Calculated properties

r²SCAN predicts that Al3PtW2 (R-3m) has a computed band gap of 0.00 eV.
rVV10 gives carbonyl sulfide (R3m) (ε_biax = +2% in the (10-10) plane, all other strains zero) a computed band gap of 4.48 eV.
r²SCAN predicts that Cd3Se5Sn3Te (C2/m) (keeping the Pb3Sn3Se5Te lattice) has a computed band gap of 0.00 eV.
PBEsol gives AgAu3In2Sn3 (P3m1) (applied [11-20]–[0001] shear of +2.25%) a computed band gap of 0.00 eV.
r2SCAN+SOC predicts that MnPd6Ta (P4/mmm) (pressure: 10 GPa) has a computed band gap of 0.00 eV.
HSE06@PBE predicts that cubic potassium zinc fluoride (+1.2% (110) biaxial strain) has a computed band gap of 6.21 eV.
WC gives AlCo2Si (Fm-3m) (without spin polarization) a computed band gap of 0.00 eV.
HSE06 gives Mg2CoSn (P63/mmc) (+1% biaxial strain in the (0001) plane) a computed band gap of 0.00 eV.
M08-SO gives AgF6Rb2Rh (Fm-3m) a computed band gap of 7.96 eV.
QSGW predicts that ZnAl2O4 (P-42m) (on the lattice of CdAl2O4) has a computed band gap of 6.34 eV.
r²SCAN predicts that Pt4Al (I4/m) has a computed band gap of 0.00 eV.
HSE06 gives AuF5Mg (P-1) a computed band gap of 4.37 eV.
evGW@r2SCAN gives Cd3SSe5Zn3 (P3m1) a computed band gap of 2.02 eV.
HSEsol predicts that InAl4NSb4 (I-4) (at 1 GPa) has a computed band gap of 0.97 eV.
B1WC gives HgN3 (P21/c) (at 2 GPa) a computed band gap of 3.25 eV.
HSE06 gives Al2InNSb2 (Cm) a computed band gap of 0.00 eV.
HSE06 gives BaLa2Nb2O9 (I4/mmm) (+0.5% uniaxial strain parallel to [100]) a computed band gap of 2.94 eV.
OFR2 gives ZnNi3S4 (P-43m) a computed band gap of 0.00 eV.
HSEsol predicts that Al4As3B2Sb3 (P3m1) has a computed band gap of 0.63 eV.
mBEEF gives EuHg (Pm-3m) (starting prototype: CsCl) a computed band gap of 0.00 eV.
PBEsol predicts that Sn5OSe4 (C2/m) (at 3 GPa) has a computed band gap of 0.00 eV.
rVV10 predicts that Ge2H8N2 (P2_1/c) has a computed band gap of 2.72 eV.
r²SCAN predicts that SnMo2Se4Te2 (Cm) has a computed band gap of 0.00 eV.
r²SCAN predicts that diiron silicide (P-3m1) (+1.6% uniaxial strain parallel to [0001]) (remark: doubtful) has a computed band gap of 0.00 eV.